Simulation summary

DFT-PBEsol predicts that the band of the O-H stretch of OH bonded to Si (one mode per cell) at the reacting site before the step Ta-O-H* + HfCl4 → Ta-O-HfCl3* + HCl (earlier: TaCl5 binds at O-H and loses Cl as HCl, then H2O replaces the grafted group's Cl with OH, releasing HCl (four times)) on α-cristobalite SiO2(101) slab bearing 4.9 single silanols (≡Si-OH) per square nanometer of surface (1.6 nm² cell) has a mean length of the stretching bonds of 0.979 Å.